r2SCAN+rVV10 run on one O2 molecule on free-standing monolayer h-BN with a ten-atom hole (two fused rings) whose 8 rim atoms each carry one H, the relaxed defect's two sides differ, and one is called the upper, chemisorbed (remark: bonds of the sheet break open; the molecule pulls one of the sheet's atoms from its place; one such state, which may not be the lowest) finished: O-O bond distance in the molecule = 1.455 Å, greatest distance by which a membrane atom is displaced = 2.06 Å, total m_spin = 0.00 μB